HSE06 predicts that Ca3Sb2P [P63] has an electronic density of states near the Fermi level (within about 0.4 eV) of 0.131 states/eV per atom.
LDA gives a Ta atom occupying a Zn lattice site in ZnTe (zinc telluride) [P6422] (1 in 12) (remark: doubtful: it includes the strain energy of another functional's geometry) a substitution energy of 2.47 eV.